Simulation summary

crystal; space group; system; theory; cleavage energy Ecl [J/m2]
TaSnSe4; P2/m; sheet, 1 layer; PBE+D3(BJ); 0.4